Co4ScGe6 [I-42m] by r²SCAN (remark: metallic, and in good metals electrons carry most of the heat) → B/G 2.25, longitudinal wave velocity 5.65 km/s, transverse wave speed cT 2.99 km/s, Debye sound velocity vD 3.34 km/s, Debye temperature 407 K, glass limit of κ_lat 1.1 W m⁻¹ K⁻¹
V4CaO8 [Cm] by r2SCAN+U → B/G 1.70, longitudinal wave velocity 5.22 km/s, transverse wave speed cT 2.99 km/s, Debye sound velocity vD 3.33 km/s, Debye temperature 443 K, glass limit of κ_lat 1.2 W m⁻¹ K⁻¹
CsI4 [P21/c] by r2SCAN+rVV10 → B/G 2.13, longitudinal wave velocity 2.00 km/s, transverse wave speed cT 1.08 km/s, Debye sound velocity vD 1.20 km/s, Debye temperature 100 K, glass limit of κ_lat 0.18 W m⁻¹ K⁻¹
AlV2Nb [Fm-3m] by r²SCAN → B/G 1.71, longitudinal wave velocity 6.57 km/s, transverse wave speed cT 3.77 km/s, Debye sound velocity vD 4.19 km/s, Debye temperature 500 K, glass limit of κ_lat 1.3 W m⁻¹ K⁻¹